Calculated properties

crystal & symmetry & case & method & remark & result & observed \\
\hline
AgBa$_6$N & R-3, No. 148 & H$_{\mathrm{i}}^{0}$, periodic cell with 32 atoms & r²SCAN & - & largest displacement magnitude among host-lattice atoms 0.208 Å & - \\
Rb2KRhCl6 & P-3m1 & (10-10) surface, 12.1 Å film & HSE06 & - & surface formation energy 0.1 J m-2 & - \\
In$_2$TaTi$_3$ & P4/mmm, No. 123 & - & rVV10 & - & N(E) within ~0.2 eV of E$_F$ 0.742 states/eV per atom & - \\
Al$_2$Cu$_5$Si & I4/mmm, No. 139 & - & optB86b-vdW & - & computed bandgap energy 0.0 eV & - \\
ZnLa$_2$Si & P2$_1$/m, No. 11 & (0 1 0) facet, 8.2 Å slab & r²SCAN & - & electron work function 2.6 eV & - \\
Sc$_{10}$Sb$_5$As$_3$Se$_2$ & Pm, No. 6 & - & HSE06 & - & computed bandgap energy 0.0 eV & - \\
SrP & P-62m & Se substituting for P (site 1 of 2), 1 in 18 & r2SCAN+SOC & doubtful: it includes the strain energy of another functional's geometry & substitution energy E$_{sub}$ -0.4 eV & - \\
Zr$_5$C$_4$N & Immm, No. 71 & N$_{\mathrm{C}}^{0}$ (site 1 of 2), periodic cell with 30 atoms & r2SCAN+SOC & - & N(E) within ~0.4 eV of E$_F$ 0.166 states/eV per atom & - \\
HgMnK$_2$Cl$_6$ & P-1, No. 2 & (1 1 0) facet, 14.4 Å slab & PBEsol & not the ground state & largest atomic spin magnetic moment 4.220 Bohr magnetons & - \\
Zr$_3$Hf$_3$CN$_3$ & Cm, No. 8 & Ta$_{\mathrm{Hf}}$ (next to 3 N), substitution level 1/9 & MS-B86bl & - & N(E) within ~0.4 eV of E$_F$ 0.450 states/eV per atom & - \\
Fe$_2$Cs$_6$O$_5$ & Cm, No. 8 & K$_{\mathrm{Cs}}$ (18-fold site), substitution level 1/12 & r²SCAN & - & cell spin magnetic moment 0.000 Bohr magnetons; largest atomic spin magnetic moment 3.270 Bohr magnetons & - \\
In$_3$NiPd & P-3m1, No. 164 & (10-10) facet, 7.7 Å slab & HSE06 & - & computed bandgap energy 0.0 eV & - \\
Ga$_2$MnSbO$_8$ & Cmmm, No. 65 & V$_{\mathrm{O}}^{0}$ (next to 2 Ga and 1 Sb), periodic cell with 24 atoms & HSE03 & - & cell spin magnetic moment 6 Bohr magnetons; largest atomic spin magnetic moment 2.754 Bohr magnetons & - \\
AuAgK$_4$P$_2$ & C2/m, No. 12 & V$_{\mathrm{P}}^{0}$, 32-atom supercell, elemental reference states & PBEsol & - & ΔE$_f$ 2.8 eV & - \\
SnAl$_6$ZnN$_8$ & P-42m, No. 111 & Pb$_{\mathrm{Al}}$ (site 3 of 3), substitution level 1/12 & v2-sregTM & doubtful: the moment doesn't fit the electron count, so bands are partly filled on this k-mesh & cell spin magnetic moment 0.773 Bohr magnetons; largest atomic spin magnetic moment 0.109 Bohr magnetons & - \\
L10 IrNb & - & - & HISS & - & computed bandgap energy 0.0 eV & IrNb (phase not stated): band gap 0 eV (a metal, no gap) \\
NiCo2Ge2 & P-6m2 & Au substituting for Ni, 1 in 6 & r²SCAN & not the ground state & substitution energy E$_{sub}$ 2.2 eV & - \\
TiHf$_3$Sr$_4$O$_{12}$ & P-1, No. 2 & F$_{\mathrm{O}}$ (site 5 of 6), substitution level 1/24 & r²SCAN & doubtful & cell spin magnetic moment 0.261 Bohr magnetons; largest atomic spin magnetic moment 0.126 Bohr magnetons & - \\
InGa3Al3N7 & R3m & neutral Ga vacancy (site 2 of 3), 42-atom cell, from the pure elements & r²SCAN & - & ΔE$_f$ 7.3 eV & - \\
ZnBeSe$_2$ & P-4m2, No. 115 & Cl$_{\mathrm{Se}}$, substitution level 1/16 & r²SCAN & - & length of lattice vector a 3.802 Å; cell parameter along the c axis 5.504 Å; avg. dopant–NN distance (4 neighbors) 2.497 Å; lattice volume change on a per-atom basis 0.105 % & - \\
CuUAs$_2$ & P4/nmm, No. 129 & Ni$_{\mathrm{Cu}}$, substitution level 1/8 & BEEF-vdW & - & N(E) within ~0.4 eV of E$_F$ 1.203 states/eV per atom; degree of spin polarisation around E$_F$ 79.59 %; cell spin magnetic moment 18.08 Bohr magnetons; largest atomic spin magnetic moment 2.194 Bohr magnetons & - \\
chalcopyrite ZnSiP$_2$ & I-42d, No. 122 & - & HSE06 & - & computed bandgap energy 2.0 eV & band gap 2.13 eV (77 K, pseudodirect or indirect, weak, E perpendicular to c, possibly defect-related, absorption) \\
Al$_3$Ni$_2$CoZr$_3$ & P-62m, No. 189 & - & r2SCAN+rVV10 & - & volume per atom 16 Å^3/atom & - \\
HfSbTe & C2/m, No. 12 & V$_{\mathrm{Sb}}^{0}$, 30-atom supercell, elemental reference states & PET-OMAD-S (machine-learned potential) & - & ΔE$_f$ 1.1 eV & - \\
Sn$_3$Ge$_3$Si & Cm, No. 8 & V$_{\mathrm{Si}}^{0}$ (next to 1 Ge, 1 Si and 2 Sn), 42-atom supercell, elemental reference states & r²SCAN & doubtful: a label or description may not fit the structure that was computed & ΔE$_f$ 1.9 eV & - \\
B$_3$P$_2$As & Pmm2, No. 25 & Ge$_{\mathrm{B}}$ (site 2 of 4), substitution level 1/12 & HSE06 & - & computed maximum bandgap in the neighbourhood of the Fermi energy 1.395 eV; computed HOMO-LUMO gap 0.000 eV & - \\
MgYPt2Si2 & P-3m1 & (11-20) surface, 8.4 Å film & HSE06 & - & computed bandgap energy 0.0 eV & - \\
BeCs$_2$O$_2$ & C2/m, No. 12 & - & LAK & doubtful: it includes the strain energy of another functional's geometry & ΔE$_f$ -2.0 eV per atom & - \\
HgInPd$_{10}$Se$_2$ & I4/mmm, No. 139 & - & PET-MAD-S 1.6 (machine-learned potential) & - & volume per atom 17 Å^3/atom & - \\
Cu$_5$Ni$_4$Co & C2/m, No. 12 & (1 0 0) facet, 12.4 Å slab & r²SCAN & - & total magnetic moment per atom 0.4 μ_B/atom & - \\
MgSiPAs & - & (010) film, thickness ≈ 8 Å, indexed as {110} in the underlying tetragonal cell, Sb substituted for the outermost As & HSE06 & - & E$_{vac}$ − E$_{CBM}$ 4.1 eV & - \\
ZnHg$_6$Se$_3$Te$_4$ & Cm, No. 8 & - & r²SCAN & - & computed HOMO-LUMO gap 0.000 eV & - \\